Calculated properties

When Mg_Ga at the (111) CTB in gallium monophosphide (GaP) (space group F$\bar{4}$3m, #216) (a rotation twin, charge -1) is calculated with HSE06 on r2SCAN geometries (VASP) (remark: not checked against measurements; uncertain by about 0.005 eV from the potential step across the fault), the dopant segregation energy at the site closest to the fault plane, taken from the side of the polar fault with the lower dopant energy, negative values meaning segregation is favored is -0.023 eV.

When substitutional I at a top-layer Si site of the Si-terminated IrSi(011) surface (axes b < a < c) is calculated with RPBE on rescaled rev-vdW-DF2 geometries (remark: the same calculation in rev-vdW-DF2 missed its lab check on pure metals; reference state: a whole plane shifted sideways, so it may depend on the slab's size), the energy of the impurity at this site relative to the same kind of site 4.5 Å deep (negative means more stable here) is -3.28 eV.

When As_Si at the (4,1) SF on (0001) in carborundum (SiC) (space group P6$_{3}$mc, #186) (4H polytype, Zhdanov numbers counted towards the Si face, charge +1) is calculated with HSE06 on r2SCAN geometries (VASP) (remark: not checked against measurements; uncertain by about 0.005 eV from the potential step across the fault), the energy change on moving the guest from a bulk cubic site on its lower-energy side of the polar fault to the site nearest the fault plane (negative if bound) is 0.092 eV and the energy change on moving the guest from a bulk cubic site on its lower-energy side of the polar fault to the lowest-energy site near the fault (negative if bound) is -0.005 eV.

When substitutional Ca on the Ga sublattice at an anti-phase boundary on (110) in gallium(III) antimonide (GaSb) (space group F$\bar{4}$3m, #216) (charge -1) is calculated with r2SCAN (VASP) (remark: not checked against measurements; at some site the defect moved away as it relaxed), the segregation energy at the site closest to the fault plane (negative = bound) is 0.500 eV and the segregation energy at the lowest-energy site near the fault (negative = bound) is -0.068 eV.

We ran r2SCAN on Si solute atom at an N lattice site near the I1 SF on (0001) of indium mononitride (InN) (space group P6$_{3}$mc, #186) (charge -1) (remark: not checked against measurements) and found that its dopant segregation energy at the site closest to the fault plane, taken from the side of the polar fault with the lower dopant energy, negative values meaning segregation is favored is -0.086 eV.

When interstitial hydrogen at an intrinsic stacking fault on the (111) plane of platinum (Pt) (space group Fm$\bar{3}$m, #225) is calculated with r2SCAN (remark: not checked against measurements), the segregation energy for the most stable site in the planar fault, with negative values meaning binding is -0.112 eV.

We ran PBEsol on r2SCAN geometries on Nb on Ir's site at the intrinsic stacking fault on (111) in Ir (space group Fm-3m) (remark: not checked against measurements) and found that its segregation energy at the site closest to the fault plane (negative = bound) is -0.326 eV.

When Ta_Ru at the (10$\bar{1}$2) CTB in elemental ruthenium (Ru) (space group P6$_{3}$/mmc, #194) is calculated with PBEsol on r2SCAN geometries (remark: not checked against measurements), the segregation energy E$_{seg}$ at the fault-plane site with the smaller atomic volume, negative if segregation is favourable is 0.120 eV and the segregation energy at the lowest-energy site near the fault (negative = bound) is -0.583 eV.

When S on Mo's site at the coherent twin boundary on (112) in Mo (space group Im-3m) is calculated with r2SCAN (remark: not checked against measurements), the segregation energy at the site closest to the fault plane (negative = bound) is -0.262 eV and the segregation energy at the lowest-energy site near the fault (negative = bound) is -0.669 eV.

When Cl in place of one Ti atom 2.8 Å below the Si/Ti-terminated C54-TiSi2(131) surface (axes a < b < c, Cl relaxes off the site) is calculated with rev-vdW-DF2 (remark: this method missed its lab check on pure metals; metastable, as a structure with a displaced host atom lies over 1 eV lower; reference state: a host atom moved far off its site; reference state: metastable, as a structure with a displaced host atom lies lower), the energy of the impurity at this site relative to the same kind of site 4.6 Å deep (negative means more stable here) is -0.30 eV.

When substitutional Pd on the Ni sublattice at an anti-phase boundary on (112) in nickel monoaluminide (NiAl) (space group Pm$\bar{3}$m, #221) (with a shift of 1/2[11-1]) is calculated with RPBE on r2SCAN geometries (remark: not checked against measurements), the segregation energy at the site closest to the fault plane (negative = bound) is -0.274 eV.

We ran r2SCAN on Ru on W's site at the top of the slip by 1/2[1-11] on (110) in W (space group Im-3m) (remark: not checked against measurements) and found that its segregation energy at the site closest to the fault plane (negative = bound) is -0.764 eV and its Δγ per 1% of sites (dilute random solution estimate) is -50.5 mJ/m².

When antimony on a nitrogen site at an I2-type (0001) stacking fault in gallium mononitride (GaN) (space group P6$_{3}$mc, #186) (charge 0) is calculated with HSE06 on r2SCAN geometries (remark: not checked against measurements), the segregation energy at the site closest to the fault plane (negative = bound) is -0.166 eV.

We ran HSE06 on r2SCAN geometries on Cd on In's site at the antiphase boundary on (110) in InAs (space group F-43m) (after sliding sideways from the ideal structure, charge -1) (remark: not checked against measurements) and found that its segregation energy at the site closest to the fault plane (negative = bound) is 0.167 eV and its segregation energy at the lowest-energy site near the fault (negative = bound) is -0.064 eV.

We ran HSE06 on r2SCAN geometries (VASP) on Na_i at a (110) anti-phase boundary (APB) in gallium monoarsenide (GaAs) (space group F$\bar{4}$3m, #216) (after sliding sideways from the ideal structure, charge +1) (remark: not checked against measurements) and found that its segregation energy for the most stable site in the planar fault, with negative values meaning binding is -0.034 eV and its segregation energy at the lowest-energy site near the fault (negative = bound) is -0.098 eV.

When interstitial hydrogen at an intrinsic stacking fault on the (111) plane of aluminium (Al) (space group Fm$\bar{3}$m, #225) is calculated with RPBE on rescaled r2SCAN geometries (VASP) (remark: not checked against measurements), the segregation energy for the most stable site in the planar fault, with negative values meaning binding is -0.030 eV and the segregation energy at the lowest-energy site near the fault (negative = bound) is -0.030 eV.

When As on P's site at the coherent twin boundary on (111) in InP (space group F-43m) (a rotation twin, charge 0) is calculated with PBEsol on r2SCAN geometries (remark: not checked against measurements), the segregation energy at the site closest to the fault plane (negative = bound) is -0.002 eV.

When interstitial Na at the prismatic stacking fault on (11-20) in AlN (space group P63mc) (with a shift of 1/2[1-101], charge +1) is calculated with HSE06 on r2SCAN geometries (remark: not checked against measurements), the segregation energy for the most stable site in the planar fault, with negative values meaning binding is -3.167 eV.

We ran r2SCAN on Cl on Te's site at the intrinsic stacking fault on (111) in ZnTe (space group F-43m) (charge +1) (remark: not checked against measurements) and found that its dopant segregation energy at the site closest to the fault plane, taken from the side of the polar fault with the lower dopant energy, negative values meaning segregation is favored is -0.010 eV.

When a single substitutional I impurity in the surface plane of Ti(0001) (I relaxes off the site) is calculated with BEEF-vdW on rescaled rev-vdW-DF2 geometries (remark: the same calculation in rev-vdW-DF2 missed its lab check on pure metals; magnetic, but relaxed without spin; metastable, as a structure with a displaced host atom lies lower; reference state: magnetic, but relaxed without spin), the energy of the impurity at this site relative to the same kind of site 4.5 Å deep (negative means more stable here) is -2.83 eV.

When substitutional Sc on the Mo site at a stacking fault on the (110) plane in moly disilicide (MoSi$_{2}$) (space group I4/mmm, #139) (with a shift of 1/4[1-11]) is calculated with r2SCAN (remark: not checked against measurements), the segregation energy at the site closest to the fault plane (negative = bound) is -0.514 eV.

We ran RPBE on r2SCAN geometries on interstitial nitrogen at an intrinsic stacking fault on the (111) plane of copper (Cu) (space group Fm$\bar{3}$m, #225) (remark: not checked against measurements) and found that its segregation energy for the most stable site in the planar fault, with negative values meaning binding is -0.189 eV.

We ran PBEsol on r2SCAN geometries on Nb substituting for Ti at the unstable stacking fault for 1/2[1$\bar{1}$0] slip on (110) in titanium(III) nitride (TiN) (space group Fm$\bar{3}$m, #225) (remark: not checked against measurements) and found that its segregation energy at the site closest to the fault plane (negative = bound) is -0.130 eV.

When As on Al's site at the intrinsic stacking fault on (111) in AlAs (space group F-43m) (charge 0) is calculated with PBEsol on r2SCAN geometries (remark: not checked against measurements), the segregation energy at the site closest to the fault plane (negative = bound) is -0.150 eV.